With revPBE, we obtain for Cd2AsCl (P3m1) (at a (0001) biaxial strain of -1.2%, indices referred to the ordered structure's axes) a theoretical gap between the highest occupied and lowest unoccupied levels of 0.000 eV.
With r²SCAN, we obtain for the neutral P_i defect in 2H-AlP (supercell of 36 atoms) a theoretical gap between the highest occupied and lowest unoccupied levels of 0.000 eV.
Calculations on the neutral V_Ni defect in hexagonal perovskite RbNiCl3 (supercell of 30 atoms) with PBE yield a cell spin magnetic moment of 8 μB and a maximum site-projected spin moment of 1.381 μB.
Calculations on the ZrTiNbN3(010) surface (Imm2) (6.6 Å thick film) with PBEsol yield a γ_surf of 1.5 J/m².
With PBE, we obtain for the PtNiGeSi(010) surface (P2_1/m) (3.6 Å thick film) a theoretical E_gap of 0.0 eV.
Calculations on the neutral P_As defect (site 2 of 3) in In8PAs7 (I-42m) (supercell of 32 atoms) with PBEsol yield an average displacement of first-nearest-neighbor atoms away from the defect site of -0.062 Å and a largest host-atom relaxation distance of 0.066 Å.
With LDA, we obtain for an ultrathin sheet of SnSb2Se2Te2 (R3m) (2L) a theoretical E_gap of 0.0 eV.
Calculations on the Sc5InN6(010) surface (Cmmm) (13.7 Å thick film) with PBE yield a γ_surf of 1.1 J/m².